{"compound": "orthorhombic lutetium indium fluoride Lu₂InF₇", "space_group": "Cmm2, No. 35", "method": "HSE06", "magnetization M [μB/atom]": 0.0}
{"compound": "orthorhombic thallium copper fluoride Tl₇Cu₂F₁₁", "space_group": "Amm2, No. 38", "method": "r2SCAN", "magnetization M [μB/atom]": 0.0}
{"compound": "trigonal cobalt uranium titanium oxide CoUTiO₆", "space_group": "P312, No. 149", "method": "r2SCAN+U", "enthalpy of formation [eV per atom]": -2.8}
{"compound": "Zn(OH)2", "space_group": "Pna21", "method": "r2SCAN+rVV10", "crystallographic density D_x [g cm⁻³]": 3.94, "cohesive energy per atom [eV per atom]": 3.69, "experiment": "Zn(OH)2 (ε, P212121): density = 3.053 g/cm³"}